orthorhombic Pd5Sc6Ge (Immm) by r2SCAN meta-GGA → bulk modulus 116 GPa
tetragonal Rh4Sr2Ge3Sb (P-4m2) by r2SCAN meta-GGA → plasma frequency 3.55 eV, rms Fermi velocity 4.46 ×10⁵ m/s, resistivity times mean free path 18.9 ×10⁻¹⁶ Ω m², lowest plasma frequency 2.05 eV, highest plasma frequency 4.10 eV, resistivity times mean free path along best axis 14.0 ×10⁻¹⁶ Ω m²
CsRbSiTe2Se (C2/m) by r2SCAN+rVV10 → quadrupole coupling size (Rb) 8.17 MHz, highest NQR line (Rb) 4.26 MHz, field gradient Vzz (Si) -2.78 ×10²¹ V/m², field gradient's asymmetry (Si) 0.71, field gradient Vzz (Se) -30.6 ×10²¹ V/m², field gradient's asymmetry (Se) 0.45
orthorhombic In3Ag2La2 (Cmcm) by r2SCAN meta-GGA → reflectance (450 nm) 48 %, reflectance (550 nm) 55 %, reflectance (633 nm) 56 %, reflectance (650 nm) 56 %
hexagonal ZnNiPr (P-62m) by r2SCAN meta-GGA → interband ε2 (3 eV) 13, interband ε2 (5 eV) 6.2
monoclinic Ba2VO7P (Cm) by r2SCAN meta-GGA → density 4.05 g/cm³
monoclinic Hf2Se3 (C2/m) by r2SCAN meta-GGA → reflectance (450 nm) 23 %, reflectance (550 nm) 23 %, reflectance (633 nm) 36 %, reflectance (650 nm) 39 %
MgPtAuZn (I-4m2) by r2SCAN meta-GGA → mean interband ε2 from 800 to 2500 nm 25
rhombohedral V3GaZn2O8 (R-3) by r2SCAN+U → largest spin moment within a sphere 1.53 μB
monoclinic C10H8Br2CdCl2N2 (P21/c) by r2SCAN + spin-orbit coupling → valence spin splitting 0.00 meV, valence spin splitting coefficient α 0.00 eV Å, conduction spin splitting 0.00 meV, conduction spin splitting coefficient α 0.00 eV Å
trigonal CeKRbCl6 (P-31c) by r2SCAN+rVV10 → nearest neighbours (Ce–Cl) 2.63 Å, nearest neighbours (K–Cl) 3.11 Å, nearest neighbours (Rb–Cl) 3.25 Å
hexagonal Cr3KTe3 (P63/m) by r2SCAN meta-GGA → electron effective mass 0.88 m_e
monoclinic Ba2AsF7 (C2/c) by r2SCAN shifted to the HSE06 gap → refractive index at 589 nm (along b) 1.56, refractive index at 589 nm (at 53° from c) 1.61, refractive index at 589 nm (at 13° from a) 1.62
Li5Mg2Ag5 (C2/m) by r2SCAN meta-GGA → width of hyperbolic range 0.00 eV, mean interband ε2 from 800 to 2500 nm 37
monoclinic C12H9ClN2O4S (Cc) by r2SCAN+rVV10 → field gradient Vzz (S) 3.26 ×10²¹ V/m², field gradient's asymmetry (S) 0.20, quadrupole coupling size (S) 5.46 MHz, highest NQR line (S) 2.75 MHz, field gradient Vzz (Cl) 35.1 ×10²¹ V/m², field gradient's asymmetry (Cl) 0.10
rhombohedral In2ZnBiO6 (R3) by r2SCAN meta-GGA → electrons per atom (filled shells, Bi 6s) 1.5, band centre from the valence band top (filled shells, Bi 6s) -9.20 eV, electrons per atom (filled shells, Bi 6p) 1.2, band centre from the valence band top (filled shells, Bi 6p) -4.80 eV, electrons per atom (filled shells, Zn 3d) 9.9, band centre from the valence band top (filled shells, Zn 3d) -5.43 eV
rhombohedral TlNaCl3 (R3) by HSE06 hybrid DFT → computed least direct gap 2.89 eV, computed band gap with spin-orbit coupling 2.79 eV, computed least direct gap with spin-orbit coupling 2.90 eV
Ta4Cr9 (R-3m) by r2SCAN meta-GGA → log moment slope with log volume 4.75, hydrostatic bulk modulus 221 GPa
tetragonal Zn5Ni4Nb (P4/mmm) by r2SCAN meta-GGA → unscreened plasma energy of free electrons 4.56 eV, least unscreened plasma energy over polarisations 3.97 eV, lowest plasmon 15.40 eV, plasmonic quality −ε1/ε2 at 633 nm 0.46, sunlight absorbed by an opaque piece 37 %, daylight through a 10 nm film 34 %
NbVB2 (Amm2) by r2SCAN meta-GGA (remark: metallic, and in good metals electrons carry most of the heat) → electronic thermal conductivity by Wiedemann Franz at 300 K 60 W/(m K), bulk over shear modulus 1.27, longitudinal sound speed 9.17 km/s, transverse sound speed 5.68 km/s, mean sound speed 6.26 km/s, Debye temperature 858 K, minimum lattice thermal conductivity 2.4 W/(m K)
tetragonal In2CuAgS4 (I-42m) by r2SCAN meta-GGA → distance to the next valence band 0.00 eV
LaAg2Ga (Amm2) by r2SCAN meta-GGA → unscreened plasma energy of free electrons 3.07 eV, least unscreened plasma energy over polarisations 2.72 eV, lowest plasmon 11.40 eV, plasmonic quality −ε1/ε2 at 633 nm 0.25, sunlight absorbed by an opaque piece 38 %, daylight through a 10 nm film 25 %
hexagonal Be3RaO4 (P-62c) by r2SCAN meta-GGA → electrons per atom (filled shells, O 2p) 5.1, band centre from the valence band top (filled shells, O 2p) -2.50 eV
rhombohedral RhScBa3O6 (R-3c) by r2SCAN meta-GGA → mean Bader basin volume (Ba) 22.5 Å³, mean Bader basin volume (Sc) 9.1 Å³, mean Bader basin volume (Rh) 11.8 Å³, mean Bader basin volume (O) 13.5 Å³
orthorhombic Ga3CuSr4 (Pmm2) by r2SCAN meta-GGA → nearest neighbours (Cu–Ga) 2.43 Å, nearest neighbours (Ga–Ga) 2.60 Å, nearest neighbours (Sr–Cu) 3.21 Å, nearest neighbours (Sr–Ga) 3.24 Å
monoclinic PaSc2K2S6 (C2/m) by r2SCAN+rVV10 → other spins edge below the valence band top 2.23 eV, other spins edge above the conduction band bottom 0.09 eV
orthorhombic VNbO4 (Cmm2) by r2SCAN+U → field gradient Vzz (Nb) -11.0 ×10²¹ V/m², field gradient's asymmetry (Nb) 0.38, quadrupole coupling size (Nb) 84.8 MHz, highest NQR line (Nb) 14.0 MHz, field gradient Vzz (V) 8.30 ×10²¹ V/m², field gradient's asymmetry (V) 0.36
trigonal TiHf3C2Sb2 (P3m1) by r2SCAN meta-GGA → electrons per atom (filled shells, Hf 5d) 3.0, electrons per atom (filled shells, Ti 3d) 2.9, band centre from the Fermi level (filled shells, Ti 3d) -2.37 eV, electrons per atom (filled shells, C 2p) 3.4, band centre from the Fermi level (filled shells, C 2p) -3.71 eV, electrons per atom (filled shells, Sb 5s) 1.6
tetragonal Zn2Ru2YB (P4/mmm) by r2SCAN meta-GGA → electrons per atom (filled shells, Y 4d) 2.1, band centre from the Fermi level (filled shells, Y 4d) -2.44 eV, electrons per atom (filled shells, Ru 4d) 7.6, band centre from the Fermi level (filled shells, Ru 4d) -2.30 eV, electrons per atom (filled shells, Zn 3d) 9.9, band centre from the Fermi level (filled shells, Zn 3d) -7.06 eV
triclinic NaK2GeF8 (P-1) by r2SCAN meta-GGA → computed least direct gap 2.34 eV
C16H34N6O4S2 (P-1) by r2SCAN meta-GGA → r2SCAN gap without the coupling 3.34 eV
tetragonal FrSH (I4/m) by r2SCAN+rVV10 shifted to the HSE06 gap → refractive index at 589 nm (across c) 1.96, refractive index at 589 nm (along c) 1.91